First-principles data

PBEsol ΔSCF on r2SCAN+rVV10 geometries run on amorphous HfO2 with 6.7 F per nm², Cl atom (bonded to Ti; Cl-Ti 2.19 Å) of intact adsorbed TiCl4, coverage 0.84 per nm² (remark: not checked against measurements; one small patch, and a learned potential made the glass; the surface is metastable, as it has a lower form; a bond of the surface opens) finished: Cl 2p3/2 binding energy shift relative to Cl bonded to Ti in gas-phase TiCl₄ = -1.88 eV